BLYP gives cadmium molybdenum nitride (CdMoN$_{2}$) [P6$_{3}$mc] a formation energy of -0.3 eV per atom.

HISS predicts that Mn2Ni3Au3 [Pmmm] (remark: doubtful: it relaxed to a cell whose proportions differ from the given one's by over 8%) has a calculated band gap of 0.0 eV.